Relaxed structures from a DFT study of the reaction Si-N + H2 → Si-H + H-N of one molecule with one Si-N bond in amorphous Hf2Si2O5N2

They can include metastable forms, forms that only their symmetry keeps from distorting, and reference structures, such as a clean host or a free molecule. Many lattices were held, and may come from another functional. Learned potentials proposed many of the starting structures, and made any amorphous part.

A cell of the film with the gas or its products, at a minimum along the reaction's path (2 H, 20 Hf, 20 N, 50 O and 20 Si atoms), relaxed in r2SCAN+rVV10:
112
Lattice="11.4538 0.45 -0.1206 0.4542 11.0337 -0.2322 -0.1188 -0.2239 11.1051" pbc="T T T"
O 1.925 6.848 -0.157
O 10.362 7.418 -0.243
O 4.308 9.966 -0.207
N 7.436 10.067 -0.141
Hf 5.348 0.293 -0.044
Si 10.396 0.824 -0.024
N 7.715 6.628 -0.009
N 4.556 7.04 0.17
Si 7.635 4.938 0.467
Hf 3.077 8.412 0.641
O 9.494 1.898 0.818
Hf 10.827 3.952 0.824
Si 6.136 6.872 0.794
Hf 2.28 0.961 0.865
O 0.657 8.638 1.001
O 0.242 0.227 1.08
O 4.198 1.387 1.298
O 2.954 4.337 1.333
O 8.818 4.339 1.415
N 6.267 5.261 1.447
O 11.555 5.595 1.401
Si 7.32 9.505 1.455
Hf 11.218 7.48 1.83
O 6.515 8.133 1.759
N 2.764 10.271 1.848
O 6.233 10.672 1.864
O 6.658 2.608 2.125
O 8.755 9.52 2.149
O 1.779 2.244 2.588
Hf 0.747 10.009 2.586
Hf 8.61 2.336 2.657
Si 2.799 3.589 2.737
O 1.622 7.068 2.745
O 10.537 3.543 2.956
O 4.121 8.426 3
Hf 5.488 1.256 3.195
Hf 6.037 4.337 3.222
O 4.298 3.119 3.261
O 10.947 9.119 3.275
Si 3.564 9.975 3.29
N 10.452 0.887 3.594
O 7.612 0.85 3.69
O 10.815 6.519 3.817
O 5.023 5.928 3.881
Hf 9.341 10.278 3.935
N 8.007 3.862 4.07
N 2.109 4.419 4.076
Hf 0.247 1.944 4.19
N 4.088 0.109 4.287
Si 4.484 7.393 4.29
Hf 9.748 4.908 4.4
N 2.156 9.984 4.387
Hf 1.374 6.337 4.516
O 8.112 8.953 4.731
O 5.946 2.665 5.142
O 5.616 8.174 5.092
N 3.054 7.392 5.205
O 1.969 2.221 5.601
N 10.656 3.432 5.573
Si 2.422 3.841 5.628
Si 2.292 8.821 5.713
Si 6.947 8.699 5.801
Hf 2.976 0.401 5.933
O 0.795 8.072 5.975
O 10.218 10.178 5.958
H -0.03 0.157 6.145
Hf 7.895 3.101 6.147
O 8.65 5.34 6.088
O 3.894 3.923 6.279
O 8.045 1.165 6.524
Si 5.062 2.857 6.514
O 1.614 5.022 6.466
O 6.561 10.096 6.493
H 0.287 0.628 6.651
O 9.983 7.521 6.675
Si 10.872 8.86 6.709
O 4.416 1.407 6.94
O 7.385 7.545 6.873
N 2.937 9.822 6.918
Si 8.686 6.616 7.131
Si 10.802 3.549 7.276
N 6.28 3.114 7.661
O 11.149 5.029 7.793
Hf 9.533 0.535 7.865
Hf 6.274 0.561 7.937
N 9.252 3.11 7.872
O 0.573 2.201 8.065
Si 1.141 5.283 8.081
O 11.069 9.572 8.164
O 0.806 6.812 8.406
N 8.739 5.892 8.665
N 8.447 10.993 8.685
O 5.371 10.535 8.823
Hf 3.402 10.01 8.937
Si 8.853 4.213 9.141
O 2.183 4.629 9.082
O 8.722 8.367 9.262
Si 6.011 3.259 9.414
N 10.727 1.096 9.54
Si 0.727 1.525 9.576
N 2.193 0.701 9.807
O 5.822 1.667 9.829
O 4.743 4.108 9.87
Si 8.592 9.85 9.907
Si 8.801 6.931 10.038
Hf 0.322 7.917 10.004
O 2.053 8.924 9.968
N 7.468 3.813 10.088
O 10.067 4.274 10.196
O 10.054 10.127 10.682
Hf 3.238 5.125 10.766
O 0.818 2.355 11.034

A cell of the film with the gas or its products, at a minimum along the reaction's path (2 H, 20 Hf, 20 N, 50 O and 20 Si atoms), relaxed in r2SCAN+rVV10:
112
Lattice="11.4538 0.45 -0.1206 0.4542 11.0337 -0.2322 -0.1188 -0.2239 11.1051" pbc="T T T"
O 1.924 6.83 -0.157
O 10.347 7.425 -0.22
O 4.313 9.972 -0.156
N 7.48 10.066 -0.094
Hf 5.387 0.275 -0.012
Si 10.46 0.821 -0.042
O 0.994 2.537 -0.006
N 7.709 6.63 -0.036
N 4.559 7.032 0.161
Si 7.645 4.943 0.44
Hf 3.078 8.386 0.654
O 9.563 1.912 0.798
Hf 10.851 3.961 0.79
Si 6.14 6.866 0.782
Hf 2.344 0.893 0.879
O 0.664 8.622 1.009
O 0.288 0.196 1.087
O 2.988 4.355 1.324
O 4.248 1.359 1.35
O 8.833 4.348 1.391
N 6.281 5.253 1.429
O 11.573 5.605 1.389
Si 7.356 9.477 1.49
Hf 11.207 7.48 1.836
O 6.534 8.107 1.766
N 2.784 10.23 1.885
O 6.268 10.635 1.921
O 6.677 2.587 2.113
O 8.795 9.462 2.186
O 1.858 2.231 2.561
Hf 8.63 2.337 2.617
Hf 0.777 9.981 2.602
Si 2.848 3.602 2.721
O 1.63 7.067 2.751
O 10.554 3.572 2.936
O 4.158 8.406 3.026
Hf 5.51 1.235 3.22
Hf 6.058 4.327 3.196
O 4.33 3.128 3.26
O 10.976 9.114 3.311
Si 3.59 9.948 3.326
N 10.541 0.919 3.59
O 7.678 0.843 3.658
O 10.812 6.506 3.811
O 5.052 5.907 3.886
Hf 0.374 1.968 4.033
Hf 9.374 10.274 3.965
N 8.011 3.839 4.064
N 2.1 4.384 4.063
N 4.082 0.116 4.315
Si 4.513 7.369 4.307
Hf 9.701 4.929 4.381
N 2.179 9.943 4.417
Hf 1.389 6.326 4.516
O 8.125 8.973 4.751
O 5.642 8.149 5.112
O 5.934 2.583 5.158
N 3.08 7.357 5.216
H 10.14 2.45 5.335
N 10.625 3.355 5.521
O 1.924 2.203 5.594
Si 2.413 3.819 5.626
Si 2.315 8.785 5.738
Si 6.964 8.697 5.822
Hf 2.934 0.379 5.959
O 0.832 8.008 6.002
O 10.279 10.141 5.952
O 8.635 5.322 6.079
Hf 7.848 3.076 6.204
O 3.888 3.875 6.266
O 1.608 5.004 6.45
O 8.105 1.144 6.465
Si 5.034 2.789 6.521
O 6.567 10.09 6.508
O 9.989 7.495 6.621
Si 10.9 8.816 6.706
H 10.895 1.574 6.838
O 7.409 7.538 6.884
N 2.938 9.793 6.949
O 4.373 1.365 6.98
Si 8.707 6.601 7.123
Si 10.855 3.231 7.308
O 11.109 4.843 7.623
N 6.257 3.061 7.668
Hf 9.612 0.478 7.845
N 9.219 3.07 7.883
Hf 6.302 0.536 7.976
Si 1.039 5.166 8.063
O 0.808 2.328 8.217
O 11.089 9.524 8.165
O 0.641 6.68 8.436
N 8.782 5.9 8.661
N 8.447 11.021 8.715
O 5.42 10.491 8.866
Hf 3.448 9.976 8.96
Si 8.889 4.216 9.113
O 2.143 4.63 9.077
O 8.726 8.384 9.266
Si 6.021 3.244 9.426
N 10.82 1.08 9.523
Si 0.829 1.514 9.622
N 2.278 0.664 9.859
O 5.816 1.665 9.867
O 4.754 4.113 9.851
Si 8.612 9.871 9.917
Si 8.803 6.946 10.03
Hf 0.331 7.873 10.005
O 2.083 8.871 9.954
N 7.489 3.821 10.064
O 10.116 4.268 10.159
Hf 3.232 5.116 10.73
O 10.087 10.138 10.676

A cell of the film after the reaction (2 H, 20 Hf, 20 N, 50 O and 20 Si atoms), relaxed in r2SCAN+rVV10:
112
Lattice="11.4538 0.45 -0.1206 0.4542 11.0337 -0.2322 -0.1188 -0.2239 11.1051" pbc="T T T"
O 10.362 7.401 -0.234
O 4.342 9.904 -0.183
Si 10.427 0.823 -0.052
O 1.92 6.811 -0.132
N 7.48 10.053 -0.127
Hf 5.37 0.249 -0.031
O 0.986 2.547 -0.042
N 7.718 6.606 -0.04
N 4.562 7.002 0.188
Si 7.667 4.922 0.453
Hf 3.082 8.373 0.657
O 9.522 1.899 0.798
Hf 10.854 3.93 0.816
Si 6.15 6.84 0.789
Hf 2.309 0.931 0.891
O 0.668 8.636 0.994
O 0.259 0.219 1.078
O 4.229 1.34 1.334
O 2.96 4.305 1.338
O 8.845 4.362 1.443
N 6.302 5.232 1.447
O 11.576 5.576 1.4
Si 7.355 9.466 1.46
Hf 11.237 7.47 1.802
O 6.547 8.092 1.757
N 2.773 10.242 1.863
O 6.256 10.619 1.883
O 6.672 2.567 2.125
O 8.788 9.465 2.164
O 1.784 2.23 2.619
Hf 0.756 10.004 2.583
Hf 8.635 2.283 2.653
O 1.652 7.066 2.729
Si 2.814 3.582 2.751
O 10.536 3.533 2.955
O 4.142 8.409 3.008
Hf 5.5 1.207 3.2
Hf 6.04 4.29 3.206
O 4.305 3.093 3.263
O 10.981 9.109 3.28
Si 3.572 9.953 3.309
N 10.466 0.908 3.59
O 7.631 0.802 3.674
O 10.81 6.526 3.775
O 5.026 5.89 3.865
Hf 9.367 10.256 3.947
N 8.003 3.768 4.095
N 2.13 4.423 4.085
Hf 0.297 1.949 4.154
N 4.092 0.089 4.308
Hf 9.647 4.965 4.284
Si 4.506 7.362 4.284
N 2.159 9.97 4.402
Hf 1.391 6.354 4.498
O 8.136 8.949 4.757
O 5.657 8.115 5.081
O 5.905 2.624 5.171
N 3.073 7.38 5.201
N 10.906 3.758 5.518
O 1.988 2.214 5.585
Si 2.446 3.838 5.635
H 11.51 4.593 5.635
Si 2.303 8.807 5.725
Si 6.959 8.68 5.814
O 10.268 10.164 5.949
Hf 2.965 0.384 5.955
O 8.64 5.342 6.034
O 0.821 8.027 5.986
Hf 7.818 3.076 6.195
O 3.896 3.922 6.317
O 8.006 1.14 6.502
H 10.792 1.687 6.531
Si 5.031 2.82 6.549
O 1.589 4.995 6.473
O 6.535 10.067 6.497
O 10 7.502 6.635
Si 10.894 8.839 6.704
O 7.407 7.533 6.889
N 2.931 9.805 6.939
O 4.385 1.383 6.989
Si 8.711 6.598 7.109
Si 10.878 3.268 7.256
N 6.258 3.094 7.684
Hf 9.596 0.54 7.807
N 9.249 3.071 7.832
O 11.161 4.817 7.813
Hf 6.309 0.524 7.952
O 0.793 2.208 8.133
Si 1.085 5.175 8.116
O 11.104 9.537 8.16
O 0.695 6.695 8.444
N 8.784 5.877 8.643
N 8.473 10.989 8.672
O 5.405 10.486 8.845
Hf 3.442 9.959 8.956
Si 8.904 4.197 9.106
O 2.216 4.617 9.081
O 8.747 8.358 9.256
Si 6.035 3.227 9.446
N 10.785 1.092 9.515
Si 0.813 1.492 9.599
N 2.256 0.64 9.876
O 5.841 1.636 9.851
O 4.772 4.078 9.914
O 2.09 8.847 9.949
Si 8.618 9.851 9.89
Si 8.813 6.919 10.02
Hf 0.328 7.89 9.994
N 7.513 3.79 10.075
O 10.088 4.241 10.197
O 10.084 10.127 10.665
Hf 3.243 5.096 10.769

A cell of the film with the gas or its products, at a minimum along the reaction's path (2 H, 20 Hf, 20 N, 50 O and 20 Si atoms), relaxed in r2SCAN+rVV10:
112
Lattice="10.8604 -0.0117 -0.0561 -0.0153 11.3344 -0.1012 -0.0542 -0.1021 10.9051" pbc="T T T"
Hf 2.634 6.999 -0.047
Hf 5.616 2.896 0.103
O 7.511 9.778 0.129
Si 5.979 10.585 0.122
O 3.488 3.325 0.246
N 9.389 4.77 0.191
O 7.534 6.944 0.509
Hf 9.41 11.003 0.486
O 1.014 5.921 0.671
Hf 10.505 3.189 0.878
Si 0.05 7.232 0.991
Hf 5.577 5.995 1.091
Si 8.601 5.81 1.214
O 1.237 8.285 1.449
O 9.975 1.283 1.505
O 7.177 2.609 1.49
O 1.397 2.502 1.766
N 5.732 10.413 1.787
O 4.41 1.332 1.895
O 3.613 6.5 1.861
N 5.134 4.13 2.039
N 9.695 6.866 2.064
O 9.157 9.858 2.115
O 7.509 5.135 2.244
Hf 3.296 2.985 2.268
Hf 7.231 9.172 2.252
Si 6.676 3.696 2.563
O 3.201 10.239 2.569
Si 4.478 11.228 2.565
O 10.218 3.694 2.813
O 6.225 7.433 2.838
O 0.612 10.741 3.131
Hf 1.76 9.064 3.241
Hf 0.634 1.376 3.345
O 2.738 4.511 3.447
Si 3.154 6.043 3.388
Si 9.822 7.199 3.741
O 2.658 1.539 3.867
O 1.97 7.04 3.872
O 7.332 10.296 3.899
O 8.313 7.902 4.075
Hf 9.529 10.226 4.14
O 6.703 3.446 4.157
O 4.793 0.231 4.306
Si 10.32 4.204 4.348
N 10.782 8.495 4.29
O 4.368 6.412 4.438
Si 6.84 7.203 4.356
N 9.945 0.91 4.536
N 10.289 5.856 4.638
O 0.774 3.278 4.906
O 7.248 5.791 4.951
O 3.444 8.847 5.068
Si 3.54 1.065 5.267
N 9.071 3.536 5.297
H 4.642 4.066 5.377
Si 7.507 4.24 5.355
O 5.968 8.093 5.428
Si 9.021 1.838 5.544
O 7.462 1.401 5.556
Si 4.391 7.568 5.601
H 5.016 4.613 5.73
Hf 6.48 11.091 5.688
O 2.496 11.216 5.72
O 3.218 2.644 5.95
Hf 0.851 6.945 5.877
O 8.563 10.218 5.968
Si 1.825 3.561 6.162
N 2.051 5.245 6.293
Si 2.776 9.718 6.394
O 4.865 1.088 6.454
N 1.453 8.73 6.784
N 6.986 4.032 6.937
O 9.602 1.484 7.132
N 4 7.009 7.14
Hf 5.257 2.917 7.364
N 4.063 9.879 7.469
N 1.239 2.932 7.639
Si 3.049 5.698 7.615
O -0.01 6.708 7.771
Hf 8.933 10.753 7.781
N 6.914 0.044 7.893
O 3.976 4.355 7.944
Si 10.598 2.432 8.093
O 0.225 10.661 8.155
O 9.583 3.706 8.395
Si 7.894 4.066 8.388
O 9.18 8.942 8.518
O 6.517 8.062 8.569
Hf 0.461 8.541 8.615
O 8.249 5.641 8.807
Hf 4.605 8.282 8.811
Hf 4.31 0.035 8.95
O 4.342 2.181 9
N 7.01 2.756 9.117
N 2.223 5.596 9.18
Si 7.156 1.055 9.256
Hf 2.581 3.459 9.369
Si 0.841 0.142 9.536
O 2.395 0.464 9.51
O -0.034 1.535 9.513
Hf 10.695 5.397 9.516
Hf 8.088 7.505 9.514
O 2.239 8.367 9.592
O 8.614 0.448 9.8
N 4.697 9.847 10.106
O 0.779 3.683 10.279
N 10.239 7.377 10.277
N 6.013 0.713 10.452
O 5.897 4.694 10.507
O 4.544 6.981 10.496
O 0.257 10.529 10.647

A cell of the film after the reaction (2 H, 20 Hf, 20 N, 50 O and 20 Si atoms), relaxed in r2SCAN+rVV10:
112
Lattice="10.8604 -0.0117 -0.0561 -0.0153 11.3344 -0.1012 -0.0542 -0.1021 10.9051" pbc="T T T"
Hf 2.648 7.008 -0.068
Hf 5.54 2.911 -0.006
O 7.486 9.771 0.112
Si 5.952 10.593 0.103
O 3.434 3.311 0.231
N 9.411 4.79 0.202
O 7.527 6.982 0.5
Hf 9.403 11.003 0.5
O 1.016 5.968 0.658
Hf 10.481 3.189 0.899
Si 0.059 7.28 1.005
Hf 5.571 5.968 1.054
O 7.262 2.665 1.155
Si 8.609 5.856 1.181
O 9.947 1.279 1.524
O 1.23 8.335 1.473
O 1.355 2.509 1.79
O 3.6 6.449 1.832
N 5.697 10.417 1.772
O 4.367 1.305 1.886
N 5.175 4.054 1.958
O 7.475 5.151 2.127
N 9.697 6.879 2.063
O 9.096 9.865 2.129
Hf 3.281 2.965 2.256
Si 6.777 3.631 2.342
Hf 7.172 9.164 2.272
O 3.171 10.233 2.613
Si 4.447 11.224 2.58
O 6.124 7.411 2.766
O 10.128 3.631 2.873
O 0.553 10.778 3.206
Hf 1.705 9.09 3.286
Hf 0.556 1.44 3.397
O 2.677 4.492 3.398
Si 3.09 6.024 3.357
O 7.061 3.156 3.816
O 1.913 7.038 3.837
Si 9.752 7.178 3.751
O 2.599 1.533 3.867
O 7.264 10.28 3.932
O 8.199 7.768 4.048
Hf 9.477 10.254 4.145
O 4.774 0.272 4.322
Si 6.721 7.061 4.27
N 10.69 8.488 4.31
Si 10.165 4.177 4.418
O 4.291 6.344 4.431
N 9.808 0.943 4.545
N 10.218 5.839 4.655
O 6.985 5.575 4.75
O 0.664 3.263 4.954
O 3.423 8.82 5.036
Si 3.502 1.087 5.276
Si 7.2 4.021 5.25
H 5.652 3.521 5.439
N 8.924 3.551 5.42
O 5.933 7.975 5.386
Si 8.945 1.864 5.615
Si 4.348 7.522 5.569
Hf 6.426 11.108 5.743
O 2.479 11.206 5.713
O 7.343 1.533 5.793
O 3.193 2.668 5.907
Hf 0.795 6.933 5.872
O 8.509 10.284 5.971
Si 1.798 3.561 6.145
N 2.007 5.246 6.28
Si 2.781 9.704 6.367
O 4.803 1.063 6.527
N 1.448 8.727 6.759
H 6.666 5.412 7.033
N 6.984 4.436 7.064
N 3.977 7.007 7.124
O 9.606 1.479 7.171
Hf 5.33 2.946 7.339
N 4.101 9.859 7.406
N 1.241 2.928 7.639
Si 3.043 5.688 7.578
O -0.011 6.719 7.784
Hf 8.937 10.767 7.785
N 6.888 -0.028 7.935
O 4.006 4.359 7.851
Si 10.607 2.437 8.116
O 0.226 10.666 8.17
O 9.604 3.723 8.424
Si 7.953 4.14 8.482
O 6.525 7.976 8.506
O 9.192 8.952 8.484
Hf 0.474 8.552 8.601
Hf 4.621 8.277 8.772
Hf 4.329 0.047 8.878
N 7.043 2.719 8.919
O 8.351 5.7 8.919
O 4.335 2.212 8.977
N 2.253 5.593 9.162
Si 7.155 1.033 9.252
Hf 2.563 3.474 9.339
Si 0.855 0.145 9.549
O 2.413 0.441 9.479
O -0.017 1.542 9.535
Hf 10.691 5.43 9.548
Hf 8.092 7.597 9.55
O 2.249 8.375 9.573
O 8.614 0.453 9.808
N 4.706 9.851 10.049
O 0.775 3.7 10.293
N 10.241 7.433 10.295
N 5.984 0.725 10.423
O 5.88 4.696 10.403
O 4.556 7 10.485
O 0.26 10.552 10.67

A cell of the film with the gas or its products, at a minimum along the reaction's path (2 H, 20 Hf, 20 N, 50 O and 20 Si atoms), relaxed in r2SCAN+rVV10:
112
Lattice="11.173 -0.1768 -0.0694 -0.1798 10.9036 -0.0753 -0.0705 -0.0753 11.4822" pbc="T T T"
Si 7.159 10.206 -0.1
O 7.713 0.879 0.118
H 4.098 1.962 0.094
O 3.382 8.6 0.213
O 4.839 4.999 0.443
O 9.62 6.145 0.452
N 5.777 7.527 0.6
Hf 9.817 8.287 0.68
O 0.665 4.634 0.912
N 6.604 3.299 1.03
O 4.196 0.045 1.131
Hf 3.799 6.678 1.097
O 10.324 10.182 1.054
Si 7.473 1.921 1.385
O 6.941 9.852 1.536
O 1.351 1.44 1.628
Si 6.724 8.217 1.797
O 8.97 2.16 2.004
O 0.061 7.614 2.015
O 8.28 7.712 2.032
Si 0.374 0.227 2.136
Hf 1.836 3.456 2.244
O 3.166 4.924 2.162
Hf 10.499 5.469 2.298
O 3.618 2.386 2.445
Hf 5.024 3.933 2.43
O 6.587 1.307 2.621
Hf 3.195 0.437 2.779
O 5.789 5.72 2.887
N 3.213 7.584 2.896
N 1.255 10.114 2.893
O 8.742 5.168 3.024
N 11.027 3.581 3.15
Si 9.961 2.287 3.25
O 10.766 0.798 3.362
N 6.212 8.276 3.438
Hf 1.338 8.067 3.581
Si 4.5 8.257 3.743
N 4.329 10.015 3.697
Hf 6.379 10.642 3.683
Hf 7.4 6.38 3.797
O 2.158 3.632 4.284
O 5.371 3.609 4.383
N 0.12 6.408 4.516
O 8.3 -0.098 4.628
O 10.709 8.771 4.62
O 9.348 2.352 4.766
N 2.638 0.862 4.894
Hf 0.574 10.717 4.973
Hf 0.127 4.318 5.318
O 8.757 7.032 5.258
O 4.321 7.898 5.348
Si 2.297 2.423 5.38
Si 10.332 7.392 5.404
O 1.948 9.21 5.368
O 5.721 0.754 5.54
Si 9.024 0.937 5.64
Si 5.653 4.406 5.728
N 6.761 5.716 5.746
Hf 3.763 10.126 5.673
O 0.787 2.511 5.987
N 10.405 0.238 6.303
O 4.342 5.362 6.314
O 3.276 2.982 6.539
O 1.716 5.162 6.565
O 7.99 1.498 6.742
Si 6.358 1.58 6.83
O 5.445 9.371 6.817
N 10.153 4.691 6.93
N 5.902 3.257 6.98
Si 3.137 4.51 7.006
Hf 5.552 7.303 6.962
Hf 8.405 5.937 7.151
N 10.311 7.425 7.182
O 3.541 0.009 7.586
O 7.541 7.807 7.839
Hf 0.583 6.18 7.923
Si 10.724 0.366 7.955
O 1.111 0.123 8.347
O 6.04 0.878 8.261
O 7.951 4.058 8.33
Si 6.309 4.086 8.428
O 6.149 5.74 8.367
O 1.886 7.556 8.501
O 10.568 1.804 8.634
O 3.265 4.57 8.602
Hf 4.955 10.095 8.609
O 9.575 10.246 8.658
Hf 9.946 3.586 8.783
O 4.938 7.926 8.842
Si 2.599 0.452 8.858
Hf 9.331 8.361 8.85
O 3.018 1.974 9.175
O 8.948 6.258 9.389
N 0.378 4.956 9.542
Si 3.596 3.398 9.71
N 5.385 3.547 9.794
N 3.006 10.219 9.904
Hf 6.396 7.455 10.197
Hf 1.776 8.193 10.307
O 10.879 8.174 10.379
O 9.172 3.784 10.643
N 5.609 9.845 10.592
Si 8.779 5.32 10.74
N 8.054 8.78 10.751
O 2.538 3.741 10.923
Si 1.358 4.955 10.947
O 7.12 5.417 10.885
H 4.66 1.907 11.184
N 2.14 6.422 11.223
Si 6.027 4.188 11.266
Si 4.014 9.931 11.277

A cell of the film after the reaction (2 H, 20 Hf, 20 N, 50 O and 20 Si atoms), relaxed in r2SCAN+rVV10:
112
Lattice="11.173 -0.1768 -0.0694 -0.1798 10.9036 -0.0753 -0.0705 -0.0753 11.4822" pbc="T T T"
Si 7.084 10.229 -0.11
O 7.725 0.881 0.167
O 4.851 4.898 0.214
O 3.366 8.652 0.301
O 9.706 6.185 0.445
N 5.772 7.526 0.527
Hf 9.78 8.331 0.685
O 4.06 0.261 1.036
O 0.552 4.781 1.059
Hf 3.859 6.632 1.061
O 10.288 10.223 1.081
N 6.601 3.272 1.16
Si 7.517 1.908 1.451
O 6.871 9.837 1.524
O 1.28 1.518 1.658
Si 6.692 8.195 1.75
O 9.033 2.2 1.998
O 8.25 7.705 2.002
O 3.193 4.899 2.081
O 0.013 7.691 2.052
Si 0.336 0.28 2.158
Hf 1.801 3.487 2.262
Hf 5.006 3.907 2.448
Hf 10.467 5.545 2.387
O 3.575 2.414 2.508
O 6.67 1.268 2.696
Hf 3.178 0.455 2.787
O 5.755 5.735 2.769
N 3.211 7.533 2.872
N 1.246 10.167 2.88
O 8.68 5.169 2.999
Si 9.93 2.32 3.328
N 11.007 3.623 3.28
O 10.751 0.825 3.415
N 6.182 8.242 3.398
Hf 1.368 8.125 3.555
Si 4.477 8.214 3.739
N 4.288 9.98 3.676
Hf 6.354 10.565 3.674
Hf 7.34 6.365 3.783
O 2.233 3.692 4.335
O 5.327 3.696 4.424
N 0.211 6.485 4.546
O 10.698 8.835 4.594
O 8.045 10.622 4.629
O 9.136 2.243 4.741
N 2.651 0.883 4.894
Hf 0.562 10.768 4.984
O 8.817 7.01 5.167
O 4.35 7.839 5.344
O 1.941 9.224 5.344
Si 2.345 2.441 5.41
Hf 0.344 4.431 5.351
Si 10.367 7.462 5.389
O 5.653 0.728 5.544
Si 8.929 0.844 5.634
Hf 3.747 10.139 5.676
Si 5.666 4.41 5.803
N 6.75 5.749 5.767
O 0.818 2.522 5.981
N 10.36 0.241 6.277
O 3.334 2.908 6.61
O 4.403 5.299 6.586
O 7.921 1.331 6.802
Si 6.302 1.522 6.846
O 1.872 5.11 6.81
N 10.331 4.791 6.889
O 5.346 9.352 6.865
N 6.002 3.233 6.999
Hf 5.56 7.286 7.005
Hf 8.504 6.011 7.059
N 10.317 7.505 7.167
Si 3.244 4.364 7.284
O 3.363 -0.05 7.605
O 7.539 7.791 7.76
Si 10.585 0.321 7.938
Hf 0.637 6.283 7.935
O 8.189 4.155 8.022
O 5.852 0.866 8.264
O 0.686 10.673 8.27
Si 6.591 4.051 8.394
O 6.216 5.659 8.519
O 10.606 1.781 8.599
O 1.947 7.624 8.57
O 9.287 10.333 8.614
Hf 10.066 3.612 8.694
Hf 4.817 10.051 8.663
Si 2.324 0.253 8.838
O 3.383 4.19 8.886
O 5.013 7.891 8.906
Hf 9.298 8.433 8.852
O 2.271 1.822 9.183
O 8.825 6.374 9.434
N 0.345 5.11 9.574
H 6.212 2.27 9.83
N 6.282 3.285 9.844
N 2.887 10.16 9.923
Si 3.06 2.994 9.983
Hf 6.503 7.292 10.17
Hf 1.751 8.208 10.391
O 10.841 8.241 10.369
O 9.228 3.836 10.512
H 4.188 2.36 10.645
N 5.506 10.026 10.613
Si 8.852 5.361 10.746
N 7.997 8.811 10.736
O 2.084 3.613 11.126
Si 1.206 5.042 11.057
O 7.227 5.432 11.077
Si 6.185 4.124 11.313
N 2.143 6.417 11.272
Si 3.934 10.006 11.306

A cell of the film with the gas or its products, at a minimum along the reaction's path (2 H, 20 Hf, 20 N, 50 O and 20 Si atoms), relaxed in r2SCAN+rVV10:
112
Lattice="11.4538 0.45 -0.1206 0.4542 11.0337 -0.2322 -0.1188 -0.2239 11.1051" pbc="T T T"
N 7.505 9.8 -0.182
O 0.946 2.601 -0.048
O 9.874 10.831 -0.019
Si 10.423 1.039 0.087
N 4.383 6.844 0.358
O 9.282 7.252 0.359
Si 7.58 4.828 0.483
Hf 2.95 8.229 0.731
O 11.652 8.991 0.753
Hf 2.3 0.942 0.893
O 9.732 2.266 0.903
Hf 10.898 4.197 0.851
Si 5.951 6.689 0.906
O 0.295 0.222 1.107
O 2.92 4.175 1.236
O 4.304 1.2 1.268
O 8.89 4.587 1.407
O 11.486 5.953 1.409
Si 7.417 9.288 1.435
N 6.293 5.136 1.558
O 6.628 7.904 1.739
Hf 10.546 7.662 1.836
N 2.781 10.194 1.791
O 6.356 10.481 1.852
O 6.764 2.587 2.165
O 8.838 9.248 2.206
O 1.78 7.51 2.543
Hf 0.765 9.888 2.501
O 1.866 2.185 2.613
Hf 8.708 2.334 2.708
Si 2.874 3.535 2.703
O 10.67 3.617 2.977
O 4.271 8.451 3.013
Hf 5.55 1.142 3.058
O 4.368 3.053 3.209
Si 3.603 9.961 3.251
Hf 6.096 4.259 3.365
O 10.974 9.109 3.368
N 10.478 0.854 3.524
O 7.673 0.777 3.63
N 2.212 4.501 3.949
O 5.089 5.91 3.893
O 10.796 6.552 3.858
Hf 9.392 10.281 3.981
N 8.125 3.825 4.108
Hf 1.419 6.478 4.139
N 4.127 0.121 4.225
Hf 0.294 1.885 4.154
Si 4.542 7.383 4.294
N 2.195 10.013 4.352
Hf 9.86 4.885 4.466
O 8.146 8.956 4.749
N 3.063 7.386 5.124
O 6.027 2.751 5.18
O 5.655 8.111 5.163
O 2.035 2.257 5.508
Si 2.479 3.901 5.519
N 10.695 3.301 5.588
Si 2.32 8.822 5.668
Si 6.99 8.677 5.822
Hf 3.017 0.41 5.892
O 0.825 8.065 5.86
O 10.286 10.22 5.931
O 8.745 5.335 6.128
Hf 7.967 3.079 6.203
O 3.934 3.921 6.237
O 1.631 5.036 6.337
Si 5.101 2.857 6.535
O 6.576 10.078 6.48
O 8.081 1.14 6.57
O 10.027 7.585 6.738
Si 10.965 8.89 6.654
O 4.474 1.387 6.906
O 7.46 7.533 6.882
N 2.945 9.824 6.895
Si 8.765 6.616 7.162
Si 10.857 3.482 7.281
N 6.309 3.062 7.713
O 11.216 4.985 7.732
Hf 9.605 0.491 7.903
N 9.297 3.13 7.907
Si 1.204 5.265 7.936
Hf 6.333 0.499 7.956
O 0.6 2.099 8.064
O 11.29 9.669 8.058
O 0.885 6.793 8.281
N 8.749 5.932 8.72
N 8.517 10.812 8.658
O 5.342 10.475 8.782
O 2.26 4.602 8.93
Hf 3.362 9.947 8.952
Si 8.929 4.244 9.179
H 7.426 7.964 9.248
Si 6.08 3.129 9.466
N 10.724 1.099 9.599
Si 0.742 1.504 9.615
O 9.629 8.458 9.618
N 2.201 0.656 9.863
O 5.895 1.534 9.874
O 4.829 4.029 9.942
H 6.451 5.852 9.888
Hf 0.351 7.844 9.888
Si 8.379 7.114 9.984
Si 8.781 9.845 10.025
N 7.571 3.671 10.13
O 1.968 8.941 10.057
O 10.194 4.32 10.165
Hf 3.181 4.997 10.697
N 6.993 6.158 10.703
O 1.739 6.539 10.834
O 4.251 9.484 10.83
Hf 5.726 10.834 10.789
